Computed values

| formula | space group | system | theory | result |
|---|---|---|---|---|
| VCrPt4 | Pmmm | +1.5% uniaxial strain along [010] | HSE06 hybrid DFT | calculated band-gap energy 0.00 eV |
| AgHg2InTeSe3 | Cm | - | r2SCAN meta-GGA | calculated density 6.787 g/cm^3; mean nearest-neighbor separation 2.658 Å; lattice parameter a 8.861 Å; b-axis length 8.855 Å; lattice constant c 7.557 Å; interaxial angle β in the conventional cell 125.4 deg |